Simulation summary

| compound | space group | case | functional | remark | result |
|---|---|---|---|---|---|
| HfPtSe2Te2 | - | sheet, -1.5% biaxial strain in its plane | PBEsol | doubtful | vacuum work function 4.63 eV |
| ScInGa₂N₄ | Pm | +3% uniaxial strain along [100] | PBE | - | calculated smallest valence-to-conduction band gap at the same k-point 1.303 eV |
| Al₃NPAs | P3m1 | -0.75% uniaxial strain along [0001] | PBE | - | calculated bandgap energy 0.00 eV |
| ordered Sn₀.₁₂₅Ge₀.₆₂₅Si₀.₂₅ | Cm | - | PBEsol | - | density of states N(E) averaged over approximately E_F ± 0.2 eV 0.021 states/eV per atom |